DFT results

| crystal | space group | case | experiment | method | remark | result |
|---|---|---|---|---|---|---|
| TlO$_{3}$Cl | R3m | $\mathrm{V_{Tl}}^{0}$, 35-atom cell | - | hybrid DFT (HSE06) | - | calculated widest gap near the Fermi level 5.784 eV; calculated gap between filled and empty levels 0.000 eV |
| Sc$_{4}$NiCu$_{3}$ | P4/mmm | - | - | DFT-PBEsol | - | elastic constant C33 147.9 GPa; elastic constant C44 51.40 GPa; Poisson's ratio (Hill average) 0.311; longitudinal speed of sound in a polycrystal 5.443 km/s; transverse speed of sound in a polycrystal 2.853 km/s; elastic Debye temperature 375.5 K |
| Sr$_{2}$Pd$_{3}$ZnSi$_{4}$ | C222 | $\mathrm{Pb_{Si}}$ (site 3 of 3), 1 in 12 | - | MACE-MPA-0 (machine-learned potential) | - | substitution energy 0.3 eV |
| ZnPS$_{3}$ | R$\bar{3}$ | $\mathrm{O_{S}}$, 1 in 24 | undoped ZnPS3 (C2/m): optical gap = 3.4 eV | TASK | - | calculated widest gap near the Fermi level 3.354 eV; calculated gap between filled and empty levels 3.354 eV |
| Pd5Ni2 | I4/mmm | (100) surface, 5.4 Å film | - | DFT (LDA) | doubtful: the cells may differ in a second way, such as a distortion that only some of them made, so their differences needn't come from the stated change | work function 5.2 eV |
| Co2AgS4 | I41/amd | P substituting for S, 1 in 16 | - | PET-OMAD-S (machine-learned potential) | - | substitution energy 0.7 eV |
| PdPtPTe$_{3}$ | C2/m | - | - | r2SCAN-L | doubtful: it includes the strain energy of another functional's geometry | energy of mixing from Pd2PTe3 and Pt2PTe3 in the P-3m1 structure 5.086 meV/atom |
| WAl$_{12}$ | Im$\bar{3}$ | - | - | optB88-vdW | doubtful | density of states within about 0.4 eV of the Fermi level 0.319 states/eV per atom |
| YNi$_{4}$Sn$_{6}$ | I$\bar{4}$2m | (001) surface, 4.6 Å film | - | DFT (LDA) | - | density of states within about 0.2 eV of the Fermi level 0.866 states/eV per atom |
| Ca2PdZn3Al4 | P-4m2 | neutral Al vacancy (site 1 of 3), 30-atom cell | - | r2SCAN+SOC | - | density of states within about 0.4 eV of the Fermi level 0.463 states/eV per atom |
| Zr$_{6}$TiC$_{7}$ | C2/m | $\mathrm{Sc_{Zr}}$ (site 1 of 3), 1 in 18 | - | N12 | doubtful: it includes the strain energy of another functional's geometry | substitution energy 1.2 eV |
| ZrNiSi | I4/mmm | (001) surface, 12.9 Å film | - | rMS-RPBEl | - | calculated band gap 0.0 eV |
| Y$_{2}$Co$_{2}$Ga | P4/mbm | - | - | PET-OMat-S (machine-learned potential) | - | volume 19 Å³/atom |
| MgCuInTe3 | Cm | Ga substituting for In, 1 in 6 | - | hybrid DFT (HSE06) | doubtful: it includes the strain energy of another functional's geometry | substitution energy 0.1 eV |
| Cu$_{3}$AsSSe$_{3}$ | Cm | $\mathrm{Ge_{As}}$, 1 in 4 | - | PET-OMAD-S (machine-learned potential) | - | substitution energy -1.0 eV |
| ZrPd6Au2 | C2/m | (100) surface, 16.8 Å film | - | TASK | - | work function 4.3 eV |